AlN, B_Al–V_Al, charge -1, spin 1, about C1 symmetry, nucleus: Al with 4 N at 1.87 to 1.93 Å, 3.02 Å from the atom with the most spin | HSE (remark: the isotropic part lacks core polarization) | principal ²⁷Al hyperfine coupling of smallest magnitude -13.6 MHz | aluminum-27 A-tensor principal value ranked second by magnitude -14.9 MHz | principal ²⁷Al hyperfine coupling of largest magnitude -15.3 MHz
α-Al2O3 in R-3c, rhombohedral, Hf_Al–Si_Al, charge -1, spin 1/2, about C3 symmetry, nucleus: Al with 6 O at 1.78 to 1.99 Å, 3.0 Å from the atom with the most spin, mean of 3 alike | HSE (remark: this charge is never the stable one; the isotropic part lacks core polarization) | principal ²⁷Al hyperfine coupling of smallest magnitude 8.37 MHz | aluminum-27 A-tensor principal value ranked second by magnitude 8.76 MHz | principal ²⁷Al hyperfine coupling of largest magnitude 10.6 MHz
monoclinic HfO2 in P2_1/c, monoclinic, Al_Hf–Nb_Hf, charge +1, spin 1/2, about C1 symmetry, nucleus: Al with 6 O at 1.84 to 2.09 Å, part of the defect, 2.07 Å from the atom with the most spin | HSE (remark: a lower, rearranged state exists; the isotropic part lacks core polarization) | principal ²⁷Al hyperfine coupling of smallest magnitude -14.7 MHz | aluminum-27 A-tensor principal value ranked second by magnitude -17.3 MHz | principal ²⁷Al hyperfine coupling of largest magnitude -17.4 MHz